## Y8Si3Te4Se (space group R-3m, #166), neutral C at an interstitial site, simulation box of 32 atoms
DFT (r2SCAN) results
mean density of states in a window of roughly ±0.4 eV centred on EF: 0.277 states/eV per atom

## K2PdF4 (space group P4/mmm, #123), neutral Pd-site vacancy, simulation box of 28 atoms
optPBE-vdW results
remark: doubtful: the moment doesn't fit the electron count, so bands are partly filled on this k-mesh
total spin moment ms of the cell: 0.694 μ_B
maximum site-projected spin moment: 0.155 μ_B

## YbZnPb (10-10) (space group P6_3mc, #186), film thickness 16.3 Å
DFT (r2SCAN) results
remark: doubtful
surface formation energy: 1.05 J/m^2

## MoGeSi (100) (space group P4/nmm, #129), film thickness 8.5 Å
r2SCAN+SOC results
workfunction: 4.75 eV

## Ni3GeTe2 (space group P6_3/mmc, #194)
rVV10 results
ΔHf: -0.19 eV atom⁻¹

## CaCu6O8 (space group Fm-3m), neutral H interstitial, 30-atom cell, from the pure elements
DFT (LDA) results
remark: doubtful: it includes the strain energy of another functional's geometry
formation energy: -1.33 eV

## Mo3RuCo2Si3 (space group P3m1), (11-20) surface, 7.9 Å film
SOGGA results
computed energy band gap: 0.00 eV

## Ca3IrAl3Si2, slab cut parallel to the (10-10) plane, with a thickness of about 12 Å, orientation given in the ordered crystal's own axes
HSEsol+SOC results
mean density of states in a window of roughly ±0.2 eV centred on EF: 0.443 states/eV per atom

## TiNbMnRu (space group F-43m), (110) surface, 6.5 Å film
PBEsol+DMFT results
largest long-lived d-shell local moment in the paramagnetic state: 2.721 μ_B
maximum instantaneous local moment of a d shell: 3.122 μ_B

## Zr2ZnIn (space group I4/mmm), (100) surface, 8.7 Å film
DFT-PBEsol results
workfunction: 3.86 eV

## SrMg2O3 (space group Immm), (010) surface, 8.3 Å film
PBEsol+D3 results
valence band maximum below the vacuum level: 4.21 eV

## Ti2WRh (110) (space group P4/mmm, #123), film thickness 4.4 Å
HSE03 results
computed energy band gap: 0.00 eV